Compound; Space group; Method; Formation energy from the elements [eV atom⁻¹]
SiGe7; No. 146; PET-OMAD-S (machine-learned potential); 0.11
Al8C3SiGe2; No. 8; PBE; 0.12